DFT results

We ran AM05+SOC on cubic Laves phase Ni2Y (on the lattice of CmNi2) and found that its net magnetization is 0.00 Bohr magnetons per atom.